LDA predicts that polar orthorhombic (Pca21) Hf0.5Zr0.5O2 with La on 6.25% of the cation sites and compensating vacancies on 1.56% of the O sites ((111) film at -1% biaxial strain, one quasi-random Hf15Zr15La2O63 cell, uniform polarization reversal through the tetragonal structure) (remark: not checked against measurements; the tetragonal structure is distorted) has a transition-state energy for polarization switching, relative to the initial polar state of 58.0 meV per formula unit, an energy offset of the reversed-polarization state from the starting state, without dopant migration of 44.5 meV per formula unit and a half of the polarisation reversal 2P_s along the c-axis of 50.2 μC cm⁻².

PBEsol gives ZrO₂ (polar orthorhombic, No. 29) doped with Sc on 12.5% of cation sites and F on 6.25% of anion sites (stress-free, one quasi-random Zr28Sc4O60F4 cell, uniform polarization reversal through the tetragonal structure) (remark: not checked against measurements) a transition-state energy for polarization switching, relative to the initial polar state of 48.8 meV per formula unit, an energy offset of the reversed-polarization state from the starting state, without dopant migration of 5.9 meV per formula unit and a half of the polarisation reversal 2P_s along the c-axis of 49.5 μC cm⁻².

HSE06 on r2SCAN+rVV10 geometries gives polar orthorhombic (Pca21) ZrO₂ with Ti on 9.38% of the cation sites (stress-free, one quasi-random Zr29Ti3O64 cell, uniform polarization reversal with oxygen crossing the cation planes, through Pbcm) (remark: not checked against measurements) a transition-state energy for polarization switching, relative to the initial polar state of 150.0 meV per formula unit.

r2SCAN predicts that wurtzite Al0.83Sc0.17N with La on 8.33% of the cation sites (stress-free, one quasi-random Al36Sc8La4N48 cell, uniform polarization reversal through the layered hexagonal structure) (remark: not checked against measurements) has a transition-state energy for polarization switching, relative to the initial polar state of 218.3 meV per formula unit, an energy offset of the reversed-polarization state from the starting state, without dopant migration of 6.3 meV per formula unit and a half of the polarisation reversal 2P_s along the c-axis of 116.2 μC cm⁻².